Simulation summary

Within HSE06 on r2SCAN geometries, an O atom (bonded to 1 In and 2 Ga; 3.70 Å from the defect) at an O vacancy (charge +2; the missing O was bonded to 3 In and 1 Zn; nearest metals In at 2.2 Å, Zn at 2.3 Å, In at 2.4 Å, In at 2.6 Å and Ga at 3.1 Å) in InGaZnO4 in the amorphous state (remark: such values missed their lab check; a learned potential made the glass) is found to have a ¹⁷O NMR quadrupolar coupling parameter C_Q of 5.90 MHz.